* Mn(SeO₃)₂ (space group P2₁/c): r²SCAN+U V/N 14.0 Å³ per atom